Simulation summary

orthorhombic In<sub>2</sub>BiLaO<sub>6</sub> (space group Pmn2<sub>1</sub>) was studied in PBEsol, where its calculated energy band gap equals 2.8 eV.

cubic InFe<sub>4</sub>Ti (space group F-43m) was studied in HSE06 (remark: doubtful), where its calculated energy band gap equals 0.0 eV.

Within HSE06, hexagonal CuLiSe (space group P6<sub>3</sub>/mmc) is found to have a calculated energy band gap of 1.7 eV.

Within HISS, orthorhombic C<sub>2</sub>H<sub>4</sub>S<sub>2</sub> (space group Pna2<sub>1</sub>) (at p = 4.5 GPa) is found to have a calculated energy band gap of 3.0 eV.

trigonal NbHfTe<sub>4</sub> (space group P-3m1) was studied in HSE03, where its calculated energy band gap equals 0.0 eV.

trigonal InSb<sub>5</sub>Te<sub>9</sub> (space group P3m1) was studied in r2SCAN+D3(BJ) (remark: doubtful: the gap is so narrow that the bands may be crossed or inverted), where its calculated energy band gap equals 0.1 eV.

Y3AlTe6 (space group R-3) was studied in LC-ωPBE, where its calculated energy band gap equals 5.2 eV.

orthorhombic POI<sub>3</sub> (space group Pmn2<sub>1</sub>) was studied in HSE06+D3, where its calculated energy band gap equals 3.2 eV.

Ir3CuAl4 (space group P2/m) was studied in HSE06, where its calculated energy band gap equals 0.0 eV.

rhombohedral CdNiF<sub>6</sub> (space group R-3) (uniaxial [0001] strain of +2%, laterally clamped) was studied in HSE06, where its calculated energy band gap equals 3.8 eV.

Within HSE06, tetragonal ZnPbO<sub>2</sub> (space group P4mm) is found to have a calculated energy band gap of 1.7 eV.

hexagonal AuMn<sub>3</sub>V<sub>2</sub> (space group P6<sub>3</sub>/mmc) (cell parameters taken from Nb<sub>2</sub>Mn<sub>3</sub>Au) was studied in r2SCAN, where its calculated energy band gap equals 0.0 eV.

TaAu6Ni (space group P4/mmm) was studied in WC, where its calculated energy band gap equals 0.0 eV.

Within r2SCAN, trigonal PbV<sub>6</sub>Ta<sub>4</sub>Si (space group P-3m1) is found to have a calculated energy band gap of 0.0 eV.

Within TASK, orthorhombic CH<sub>4</sub>N<sub>2</sub>O (space group Pnma) (at p = 2 GPa) is found to have a calculated energy band gap of 6.6 eV.

Within GLLB-SC, LiTaO3 (space group Pnma) is found to have a calculated energy band gap of 5.1 eV. Experimentally, LiTaO3 (R3c) has a band gap of 4.8 eV.

trigonal Sn<sub>2</sub>MgO<sub>3</sub> (space group P3m1) was studied in GW (G0W0@HSE06), where its calculated energy band gap equals 2.5 eV.

hexagonal triiron nitride (space group P6<sub>3</sub>22) (+−+− spin arrangement) was studied in HSE06, where its calculated energy band gap equals 0.0 eV.

Within r2SCAN, monoclinic Ca<sub>2</sub>N<sub>2</sub>Br (space group C2/c) (+1% biaxial strain in (010), no Poisson relaxation) is found to have a calculated energy band gap of 0.0 eV.

Within HSE06, LuTeSe2O (space group No. 129) is found to have a calculated energy band gap of 0.0 eV.

hexagonal Bi<sub>2</sub>Hf<sub>6</sub>As (space group P-62m) was studied in HSE06, where its calculated energy band gap equals 0.0 eV.

Within BEEF-vdW, trigonal CrTa<sub>5</sub> (space group P-3m1) is found to have a calculated energy band gap of 0.0 eV.

A two-dimensional structure of TaZrHfS<sub>6</sub> (biaxial strain ε<sub>∥</sub> = +1.2%) was studied in r2SCAN-L, where its calculated energy band gap equals 0.0 eV.

orthorhombic Zn<sub>5</sub>Ag (space group Cmmm) (uniaxial strain ε = -1.5% along [010]) was studied in PBEsol, where its calculated energy band gap equals 0.0 eV.